Calculated properties

Q: What does r2SCAN with semicore states give for an O atom (bonded to 2 Ga and 1 Zn at 1.84 to 1.96 Å) in amorphous InGaZnO_x (In/Ga/Zn molar ratio 2/1/2) (defect-free, quenched sample 3) (remark: such values missed their lab check; a learned potential made the glass)?
A: The quadrupole coupling C_Q of ¹⁷O is 4.50 MHz.

Q: What does HSE06 on r2SCAN geometries give for an O atom (bonded to 1 In, 1 Ga and 1 Zn; to 1 In, 2 Ga and 1 Zn without the defect; 3.22 Å from the defect) at interstitial H (charge +1; as a hydroxyl; nearest metals Zn at 2.4 Å, Ga at 2.5 Å, In at 2.7 Å, Zn at 2.8 Å and Ga at 3.1 Å) in amorphous InGaZnO_x (In/Ga/Zn molar ratio 2/1/1) (remark: such values missed their lab check; a learned potential made the glass)?
A: The quadrupole coupling C_Q of ¹⁷O is 3.56 MHz.

Task: estimate the r2SCAN result for an O atom (bonded to 3 Ga; 2.98 Å from the defect) at an O vacancy (charge 0; the missing O was bonded to 3 Ga; nearest metals Ga at 1.6 Å, Ga at 1.6 Å, Ga at 3.0 Å, Ga at 3.1 Å and Ga at 3.8 Å) in glassy Ga2O3 (remark: such values missed their lab check; a learned potential made the glass).
Answer: quadrupole coupling C_Q of ¹⁷O 6.48 MHz and field-gradient asymmetry η 0.19

Q: What does HSE06 on r2SCAN geometries give for an O atom (bonded to 1 In, 1 Ga and 1 Zn at 1.87 to 2.19 Å) in amorphous InGaZnO_x (In/Ga/Zn molar ratio 2/2/1) (defect-free, quenched sample 4) (remark: such values missed their lab check; a learned potential made the glass)?
A: The quadrupole coupling C_Q of ¹⁷O is 4.49 MHz.

Q: What does r2SCAN give for an O atom (bonded to 1 In and 3 Zn; 2.61 Å from the defect) at interstitial H (charge -1; as a hydroxyl; nearest metals Zn at 2.3 Å, In at 2.5 Å, In at 2.8 Å, Zn at 2.8 Å and Ga at 3.1 Å) in amorphous InGaZnO_x (In/Ga/Zn molar ratio 1/1/2) (remark: such values missed their lab check; a learned potential made the glass; it may ionize in a larger cell; metals trap two of the electrons, and in HSE06 such forms are almost never as stable as charge +1; includes a lasting rearrangement of the glass)?
A: The quadrupole coupling C_Q of ¹⁷O is 1.29 MHz and the field-gradient asymmetry η is 0.41.

Q: What does r2SCAN give for an O atom (bonded to 2 Ga and 2 Zn; to 2 Ga and 1 Zn without the defect; 2.75 Å from the defect) at an O vacancy holding two H (charge +2; as one H on metal and a hydroxyl; the missing O was bonded to 2 In and 2 Zn; nearest metals In at 2.0 Å, In at 2.2 Å, Zn at 2.2 Å, Zn at 2.3 Å and Ga at 3.4 Å) in low-density a-InGaZnO4 (ρ = 5.24 g/cm³) (remark: such values missed their lab check; a learned potential made the glass)?
A: The quadrupole coupling C_Q of ¹⁷O is 3.39 MHz and the field-gradient asymmetry η is 0.07.

Q: What does r2SCAN give for an O atom (bonded to 2 In and 1 Ga at 1.83 to 2.31 Å) in amorphous InGaZnO_x (In/Ga/Zn molar ratio 3/2/1) (defect-free, quenched sample 2) (remark: such values missed their lab check; a learned potential made the glass)?
A: The quadrupole coupling C_Q of ¹⁷O is 4.46 MHz and the field-gradient asymmetry η is 0.75.

Q: What does HSE06 on r2SCAN geometries give for an O atom (bonded to 3 In and 1 Zn; 3.96 Å from the defect) at an O vacancy holding one H (charge +1; as H on metal; the missing O was bonded to 1 In and 3 Zn; nearest metals Zn at 2.0 Å, Zn at 2.1 Å, Zn at 2.4 Å, In at 2.5 Å and In at 3.0 Å) in amorphous InGaZnO_x (In/Ga/Zn molar ratio 3/1/1) (remark: such values missed their lab check; a learned potential made the glass)?
A: The quadrupole coupling C_Q of ¹⁷O is -2.40 MHz.

Q: What does r2SCAN give for an O atom (bonded to 2 In and 2 Ga at 1.87 to 2.33 Å) in amorphous indium-gallium oxide (1:1 In:Ga) (defect-free, quenched sample 4) (remark: such values missed their lab check; a learned potential made the glass)?
A: The quadrupole coupling C_Q of ¹⁷O is -2.34 MHz and the field-gradient asymmetry η is 0.76.

Task: estimate the HSE06 on r2SCAN geometries result for an O atom (bonded to 2 In and 1 Ga at 1.92 to 2.11 Å) in amorphous indium-gallium oxide (3:1 In:Ga) (defect-free, quenched sample 1) (remark: such values missed their lab check; a learned potential made the glass).
Answer: quadrupole coupling C_Q of ¹⁷O 6.48 MHz

Task: estimate the r2SCAN result for an O atom (bonded to 1 In, 1 Ga and 1 Zn; 1.87 Å from the defect) at an O vacancy holding two H (charge +2; as one H on metal and a hydroxyl; the missing O was bonded to 2 Ga and 1 Zn; nearest metals Ga at 1.8 Å, Zn at 1.9 Å, Ga at 2.0 Å, Ga at 3.2 Å and Ga at 3.4 Å) in amorphous InGaZnO_x (In/Ga/Zn molar ratio 1/1/4) (remark: such values missed their lab check; a learned potential made the glass).
Answer: quadrupole coupling C_Q of ¹⁷O 5.24 MHz and field-gradient asymmetry η 0.08

Q: What does LAK on r2SCAN geometries give for an O atom (bonded to 1 In and 3 Zn; 3.41 Å from the defect) at an O vacancy holding two H (charge 0; as two H on metals; the missing O was bonded to 3 In and 1 Zn; nearest metals In at 2.0 Å, In at 2.5 Å, Zn at 2.5 Å, In at 2.7 Å and In at 2.8 Å) in amorphous InGaZnO_x (In/Ga/Zn molar ratio 5/1/3) (remark: such values missed their lab check; a learned potential made the glass; includes a lasting rearrangement of the glass)?
A: The quadrupole coupling C_Q of ¹⁷O is 2.82 MHz.

Q: What does r2SCAN give for an O atom (bonded to 4 Zn at 1.88 to 2.14 Å) in amorphous Ga-Zn oxide (Ga:Zn = 1:5) (defect-free, quenched sample 1) (remark: such values missed their lab check; a learned potential made the glass)?
A: The quadrupole coupling C_Q of ¹⁷O is 2.43 MHz and the field-gradient asymmetry η is 0.16.

Task: estimate the LAK on r2SCAN geometries result for an O atom (bonded to 2 In, 1 Ga and 1 Zn at 1.93 to 2.22 Å) in amorphous InGaZnO_x (In/Ga/Zn molar ratio 5/1/6) (defect-free, quenched sample 3) (remark: such values missed their lab check; a learned potential made the glass; the sign means little, as η is near 1).
Answer: quadrupole coupling C_Q of ¹⁷O 1.88 MHz

Task: estimate the r2SCAN result for an O atom (bonded to 2 In, 1 Ga and 1 Zn; 3.00 Å from the defect) at an O vacancy holding two H (charge 0; as two H on metals; the missing O was bonded to 1 In and 2 Ga; nearest metals Ga at 1.8 Å, In at 2.1 Å, Ga at 2.5 Å, Zn at 3.3 Å and Ga at 3.4 Å) in amorphous In-Ga-Zn oxide (In:Ga:Zn = 2:3:1) (remark: such values missed their lab check; a learned potential made the glass).
Answer: quadrupole coupling C_Q of ¹⁷O -3.01 MHz and field-gradient asymmetry η 0.26

Task: estimate the HSE06 on r2SCAN geometries result for an O atom (bonded to 1 Ga and 3 Zn; 2.55 Å from the defect) at an O vacancy (charge 0; the missing O was bonded to 1 In, 1 Ga and 2 Zn; nearest metals Ga at 1.8 Å, Zn at 1.9 Å, Zn at 2.4 Å, In at 2.5 Å and In at 3.4 Å) in amorphous InGaZnO_x (In/Ga/Zn molar ratio 3/1/2) (remark: such values missed their lab check; a learned potential made the glass).
Answer: quadrupole coupling C_Q of ¹⁷O 4.60 MHz

Task: estimate the r2SCAN result for an O atom (bonded to 3 In; to 4 In without the defect; 3.86 Å from the defect) at interstitial H (charge -1; as a hydroxyl; nearest metals In at 2.6 Å, In at 2.7 Å, In at 2.8 Å, In at 2.8 Å and In at 3.1 Å) in glassy In2O3 (remark: such values missed their lab check; a learned potential made the glass; it may ionize in a larger cell; metals trap two of the electrons, and in HSE06 such forms are almost never as stable as charge +1; includes a lasting rearrangement of the glass).
Answer: quadrupole coupling C_Q of ¹⁷O 4.96 MHz and field-gradient asymmetry η 0.32

Task: estimate the LAK on r2SCAN geometries result for an O atom (bonded to 1 In, 1 Ga and 1 Zn; 2.84 Å from the defect) at an O vacancy (charge +2; the missing O was bonded to 1 In, 1 Ga and 2 Zn; nearest metals In at 2.3 Å, Zn at 2.4 Å, Zn at 2.5 Å, Ga at 3.1 Å and Zn at 3.2 Å) in amorphous In-Ga-Zn oxide (In:Ga:Zn = 4:1:1) (remark: such values missed their lab check; a learned potential made the glass; includes a lasting rearrangement of the glass).
Answer: quadrupole coupling C_Q of ¹⁷O 3.87 MHz

Task: estimate the r2SCAN with semicore states result for an O atom (bonded to 2 In and 1 Ga at 1.93 to 2.21 Å) in amorphous In-Ga-Zn oxide (In:Ga:Zn = 1:2:1) (defect-free, quenched sample 1) (remark: such values missed their lab check; a learned potential made the glass; the sign means little, as η is near 1).
Answer: quadrupole coupling C_Q of ¹⁷O -3.30 MHz

Q: What does HSE06 on r2SCAN geometries give for an O atom (bonded to 1 In and 3 Zn at 2.02 to 2.17 Å) (the lower in coupling of 2 such) in amorphous indium-zinc oxide (1:3 In:Zn) (defect-free, quenched sample 4) (remark: such values missed their lab check; a learned potential made the glass)?
A: The quadrupole coupling C_Q of ¹⁷O is -0.59 MHz.

Q: What does LAK on r2SCAN geometries give for an O atom (bonded to 1 In and 2 Ga; 3.24 Å from the defect) at an O vacancy (charge 0; the missing O was bonded to 2 In and 1 Ga; nearest metals In at 1.6 Å, Ga at 1.9 Å, In at 2.0 Å, Ga at 3.2 Å and Ga at 3.2 Å) in amorphous InGaZnO_x (In/Ga/Zn molar ratio 1/3/2) (remark: such values missed their lab check; a learned potential made the glass)?
A: The quadrupole coupling C_Q of ¹⁷O is 5.06 MHz.

Task: estimate the LAK on r2SCAN geometries result for an O atom (bonded to 3 In and 1 Zn; to 3 In without the defect; 3.03 Å from the defect) at an O vacancy holding one H (charge -1; as H on metal; the missing O was bonded to 1 In, 1 Ga and 2 Zn; nearest metals Zn at 1.6 Å, In at 2.0 Å, In at 2.2 Å, Zn at 2.3 Å and Ga at 3.0 Å) in amorphous InGaZnO_x (In/Ga/Zn molar ratio 4/2/3) (remark: such values missed their lab check; a learned potential made the glass; it may ionize in a larger cell; metals trap two of the electrons, and in HSE06 such forms are almost never as stable as charge +1).
Answer: quadrupole coupling C_Q of ¹⁷O 3.30 MHz